Computed values

## rhombohedral VTiCN (space group R3m), (11$\bar{2}$0) facet, 7.3 Å film
DFT-LDA results
density of states within about 0.2 eV of the Fermi level: 0.547 states/eV per atom

## α-tantalum, (001) facet, 6.6 Å film
revPBE+SOC results
density of states within about 0.2 eV of the Fermi level: 1.401 states/eV per atom

## SrSi2 (space group I41/amd)
vdW-DF-cx results
density of states within about 0.2 eV of the Fermi level: 0.259 states/eV per atom

## cubic RhSn (space group P2$_1$3), (001) facet, 7.7 Å film
r²SCAN results
density of states within about 0.2 eV of the Fermi level: 0.588 states/eV per atom

## cubic LiCrRu$_2$ (space group Fm$\bar{3}$m), (110) facet, 10.3 Å film
GGA-PBE results
remark: doubtful
density of states within about 0.2 eV of the Fermi level: 0.959 states/eV per atom

## hexagonal Hf$_3$Sb (space group P6$_3$/mmc), (0001) facet, 5.2 Å film
GGA-PBE results
density of states within about 0.2 eV of the Fermi level: 1.121 states/eV per atom

## monoclinic TiPdSi$_2$ (space group P2$_1$/m), (010) facet, 7.0 Å film
BLYP results
density of states within about 0.2 eV of the Fermi level: 0.590 states/eV per atom

## BiInSb2Te6 (space group Cm)
PBE+D3 results
remark: doubtful
density of states within about 0.2 eV of the Fermi level: 0.062 states/eV per atom

## Ru2Pt (space group C2/m), (110) surface, 10.4 Å film
r²SCAN results
density of states within about 0.2 eV of the Fermi level: 1.300 states/eV per atom

## rock-salt lanthanum monosulfide (space group Fm$\bar{3}$m), (001) facet, 14.5 Å film
GGA-PBEsol results
density of states within about 0.2 eV of the Fermi level: 0.457 states/eV per atom

## monoclinic ordered CoGe$_{0.5}$Si$_{0.5}$ (space group C2/m), (100) facet, 11.6 Å film
GGA-PBEsol results
density of states within about 0.2 eV of the Fermi level: 0.680 states/eV per atom

## WMoTe4 (space group Pmn21), sheet, 2 layers
r²SCAN results
density of states within about 0.2 eV of the Fermi level: 0.179 states/eV per atom

## monoclinic VMnB$_8$ (space group P2/m), (110) facet, 7.4 Å film
GGA-PBE results
remark: doubtful
density of states within about 0.2 eV of the Fermi level: 0.312 states/eV per atom

## D023 zirconium trialuminide (space group I4/mmm), (100) facet, 10.0 Å film
GGA-PBE results
density of states within about 0.2 eV of the Fermi level: 0.429 states/eV per atom

## TaW3 (space group Cmmm), (010) surface, 4.5 Å film
GGA-PBEsol results
density of states within about 0.2 eV of the Fermi level: 1.174 states/eV per atom

## eta carbide (Fe$_2$C), (001) facet, 7.0 Å film
GGA-PBE results
density of states within about 0.2 eV of the Fermi level: 0.837 states/eV per atom
spin polarisation near the Fermi level: -58.56 %
largest spin moment on one atom: 2.237 μB

## tetragonal Cu$_2$As (space group P4/nmm), (001) facet, 5.9 Å film
PBEsol+D3(BJ) results
density of states within about 0.2 eV of the Fermi level: 0.454 states/eV per atom

## orthorhombic TiNbO$_4$ (space group Cmmm), (010) facet, 10.2 Å film
WC results
density of states within about 0.2 eV of the Fermi level: 0.581 states/eV per atom

## trigonal TiWTaC$_3$ (space group P3m1), (11$\bar{2}$0) facet, 7.7 Å film
GGA-PBEsol results
density of states within about 0.2 eV of the Fermi level: 0.500 states/eV per atom

## NiAl (nickel monoaluminide), (11-20) film, about 8 Å thick ({110} on the underlying cubic axes), with Ga for the outermost Al
GGA-PBE results
density of states within about 0.2 eV of the Fermi level: 0.610 states/eV per atom

## orthorhombic SbTe$_2$I (space group Pmma), (001) facet, 11.3 Å film
r²SCAN results
density of states within about 0.2 eV of the Fermi level: 0.174 states/eV per atom

## Ta2AsP (space group Imm2)
DFT-LDA results
density of states within about 0.2 eV of the Fermi level: 0.138 states/eV per atom

## ReSTe (space group P63mc), sheet, 4 layers
GGA-PBE results
density of states within about 0.2 eV of the Fermi level: 0.801 states/eV per atom

## NiAs (nickel arsenide), (11-20) film, about 7 Å thick, with Co for the outermost Ni
GGA-PBEsol results
density of states within about 0.2 eV of the Fermi level: 0.598 states/eV per atom

## TiVC2 (space group R-3m), (10-10) surface, 3.5 Å film
GGA-PBE results
density of states within about 0.2 eV of the Fermi level: 0.424 states/eV per atom

## Nb (niobium), (110) film, about 9 Å thick, with Ta for the outermost Nb
GGA-PBEsol results
density of states within about 0.2 eV of the Fermi level: 1.500 states/eV per atom

## hexagonal tungsten mononitride (space group P$\bar{6}$m2), (11$\bar{2}$0) facet, 10.0 Å film
r²SCAN results
density of states within about 0.2 eV of the Fermi level: 0.403 states/eV per atom

## SrRh2Ge2 (space group I4/mmm), (101) surface, 3.9 Å film
GGA-PBE results
density of states within about 0.2 eV of the Fermi level: 0.770 states/eV per atom

## vanadium dioxide(R)
r²SCAN results
density of states within about 0.2 eV of the Fermi level: 0.461 states/eV per atom
spin polarisation near the Fermi level: 100 %
largest spin moment on one atom: 1.118 μB

## FeB (iron monoboride), (010) film, about 7 Å thick, with Co for the outermost Fe
WC results
density of states within about 0.2 eV of the Fermi level: 0.842 states/eV per atom
spin polarisation near the Fermi level: -53.65 %
largest spin moment on one atom: 1.343 μB

## ordered Mg$_{0.25}$Cd$_{0.75}$, (111) film, about 10 Å thick
GGA-PBE results
density of states within about 0.2 eV of the Fermi level: 0.447 states/eV per atom

## hexagonal AlB$_2$ (aluminum diboride) (space group P6/mmm)
WC results
density of states within about 0.2 eV of the Fermi level: 0.124 states/eV per atom